Computed values

titanium nitride (TiN) in Fm$\bar{3}$m, under uniaxial compression along [110], all other stress components relaxed by r²SCAN (remark: not checked against measurements; in r2SCAN an instability sets in before the peak) → theoretical compressive strength at the first true-stress peak 139.8 GPa, engineering compression strain ε$_{peak}$ corresponding to the peak stress 25.1 %, ratio of theoretical strength to Young's modulus (σ$_{th}$/E) 0.289
Si dangling bond (backed by two Si and one Ge) with added H near the interface of HfO2/SiO2 on Si0.75Ge0.25(001) strained to Si, 0.5 Å into the Si$_{0.75}$Ge$_{0.25}$ from interface 1, its upper (001) face against SiO$_{2}$ by HSE06 (remark: one site in one model; shallow levels aren't counted; a lower structure may be missing) → charge state with the lowest formation energy at every Fermi level in the Si$_{0.75}$Ge$_{0.25}$ gap 0.00 e
hydroxylated ($\bar{1}$11) face of monoclinic-phase ZrO$_{2}$ with bridge-bonded OH at an areal density of 4.5 nm⁻², band of the antisymmetric C-H stretch of CH3 bonded to Si (6 modes per cell) at the reacting site after the step O-H* + SiMe3(NMe2) → O-SiMe3* + HNMe2, supercell cross-section 1.3 nm² by rev-vdW-DF2 (remark: the product may have lower forms) → avg. bond length (stretching bonds) 1.103 Å
a-HfO$_{2}$ slab with 6.7 surface OH per nm², reaction HfCp2Cl2 → HfC10H10Cl* + Cl* (HfCp2Cl2 = dichlorobis(cyclopentadienyl)hafnium), simulation cell cross-section 1.19 nm² by r2SCAN+rVV10 (remark: not checked against measurements; one patch of a glass that a learned potential made) → reaction energy to the adsorbed products, relative to the separated reactants -1.44 eV